r²SCAN predicts that YMnC2 (space group Pnma) has a shear modulus of 92 GPa and a Young's modulus (Y) of 231 GPa.

r2SCAN+U predicts that clinopyroxene CaMnSi2O6 has a shear modulus of 58 GPa and a Young's modulus (Y) of 147 GPa.

r2SCAN+rVV10 gives chalcopyrite CuAlTe2 a shear modulus of 27 GPa and a Young's modulus (Y) of 70 GPa.

r2SCAN+U gives NaLaMn2O6 (space group Pmma) a shear modulus of 92 GPa and a Young's modulus (Y) of 236 GPa.

r²SCAN gives Mn3GeN (space group #63) a shear modulus of 61 GPa and a Young's modulus (Y) of 146 GPa.

r²SCAN gives Fe2TaAl (space group #156) a shear modulus of 97 GPa and a Young's modulus (Y) of 247 GPa.

r²SCAN gives FeO (space group #14) a shear modulus of 40 GPa and a Young's modulus (Y) of 111 GPa. In experiments on FeO (wüstite, Fm-3m), the shear modulus is 47 GPa (298 K, polycrystalline average).

r2SCAN+U predicts that CaCu3Re4O12 (space group Im-3) has a shear modulus of 87 GPa and a Young's modulus (Y) of 234 GPa.

r²SCAN gives cubic BaMoO3 a shear modulus of 95.8 GPa and a Young's modulus (Y) of 245 GPa. Experiment gives BaMoO3 (Pm-3m) a shear modulus of 94 GPa (cubic perovskite).

r²SCAN gives HfTi5C6 (space group #12) a shear modulus of 189 GPa and a Young's modulus (Y) of 456 GPa.

r2SCAN+U gives Ba3VO4(PO4) (space group #160) a shear modulus of 36 GPa and a Young's modulus (Y) of 93 GPa.

r²SCAN gives W3TcSi8 (space group P4/mmm) a shear modulus of 187.6 GPa and a Young's modulus (Y) of 443 GPa.

r²SCAN predicts that Mn4IrGa (space group P21/m) has a shear modulus of 63 GPa and a Young's modulus (Y) of 161 GPa.

r2SCAN+U predicts that AlVMoO4 (space group #74) has a shear modulus of 79 GPa and a Young's modulus (Y) of 209 GPa.

r2SCAN+rVV10 predicts that BeO (space group #216) has a shear modulus of 166 GPa and a Young's modulus (Y) of 401 GPa. When BeO (P63mc) is measured, the shear modulus is 145 GPa (ceramic, Thermalox grade, sample density 2.84 g/cm3) and the Young's modulus is 310 GPa (ceramic).

r²SCAN gives Fe5Ga3 (space group #139) a shear modulus of 64 GPa and a Young's modulus (Y) of 167 GPa.